{"compound": "Sn₅Rh₃Ca₂", "space_group": "Cmc2₁", "method": "r2SCAN meta-GGA", "mean Ca Bader volume [Å³]": 13.5, "mean Rh Bader volume [Å³]": 23.1, "mean Sn Bader volume [Å³]": 23.2}
{"compound": "Ga₄CuBa₂Ge₃", "space_group": "P4̄m2", "method": "r2SCAN meta-GGA", "ω_p [eV]": 3.41, "Fermi velocity v_F (rms) [×10⁵ m/s]": 5.34, "product of resistivity and mean free path [×10⁻¹⁶ Ω m²]": 27.9, "plasma frequency along the direction where it is lowest [eV]": 1.32, "max. plasma freq. [eV]": 4.07, "product of bulk resistivity and mean free path (ρ_0λ) along the optimal axis [×10⁻¹⁶ Ω m²]": 20.6}